Computed values

Ta2HfC (Cmmm, No. 65), uniaxial strain ε = +3% along [100] / rSCAN / mean density of states in a window of roughly ±0.2 eV centred on E_F: 0.490 states/eV per atom / Fermi-surface average of v_F: 4.572 10⁵ m/s
ZrSe3 (Cmcm), -3% biaxial strain in the (010) plane, other dimensions held / GFN1-xTB (tight binding) / mean density of states in a window of roughly ±0.2 eV centred on E_F: 0.547 states/eV per atom / strain energy per atom: 11.57 meV per atom / average in-plane stress (σ_xx + σ_yy)/2 (tensile > 0): -4.446 GPa
V3CrP4 (Pm, No. 6), -1% biaxial strain parallel to (001) / DFT (PBEsol) (remark: doubtful: the average over energy may be far from the value at the Fermi level itself, and can even change the other way) / mean density of states in a window of roughly ±0.2 eV centred on E_F: 0.565 states/eV per atom
IrNiBaSi2 (I-4m2, No. 119), keeping the BaPtIrSi2 lattice / SCAN+rVV10 / mean density of states in a window of roughly ±0.2 eV centred on E_F: 0.505 states/eV per atom
Zn4Ag3CuLi (Imm2, No. 44), +1% biaxial strain parallel to (010) / r2SCAN meta-GGA / mean density of states in a window of roughly ±0.2 eV centred on E_F: 0.256 states/eV per atom / strain energy per atom: 1.478 meV per atom / average in-plane stress (σ_xx + σ_yy)/2 (tensile > 0): 1.629 GPa
Pb2ZnFeO6 (R3, No. 146), uniaxial [0001] strain of +3%, laterally clamped / r2SCAN meta-GGA / mean density of states in a window of roughly ±0.2 eV centred on E_F: 0.172 states/eV per atom / DOS spin polarization near E_F: -81.32 % / maximum local spin moment: 3.984 μB / strain energy per atom: 6.128 meV per atom / uniaxial stress (tension positive): 5.557 GPa
Ni3Co3W2 (R32, No. 155) / MVS / mean density of states in a window of roughly ±0.2 eV centred on E_F: 0.730 states/eV per atom
WTiCSi (R3m, No. 160) / r2SCAN meta-GGA / mean density of states in a window of roughly ±0.2 eV centred on E_F: 0.702 states/eV per atom / Fermi-surface average of v_F: 3.900 10⁵ m/s
rock-salt CdTe (Fm-3m), -0.75% biaxial strain in the (111) plane / r2SCAN meta-GGA / mean density of states in a window of roughly ±0.2 eV centred on E_F: 0.412 states/eV per atom / Fermi-surface average of v_F: 5.100 10⁵ m/s / strain energy per atom: 0.880 meV per atom / average in-plane stress (σ_xx + σ_yy)/2 (tensile > 0): -0.571 GPa
ZnAsP (P3m1) / DFT-LDA / mean density of states in a window of roughly ±0.2 eV centred on E_F: 0.325 states/eV per atom / Fermi-surface average of v_F: 9.119 10⁵ m/s
AuRh8 (I4/mmm, No. 139) / r2SCAN-L / mean density of states in a window of roughly ±0.2 eV centred on E_F: 1.648 states/eV per atom
Ga4N2PAs (Cm, No. 8), shear strain of +2.25% between the [010] and [100] directions / DFT (PBEsol) / mean density of states in a window of roughly ±0.2 eV centred on E_F: 0.113 states/eV per atom / strain energy per atom: 1.202 meV per atom / shear stress: 1.075 GPa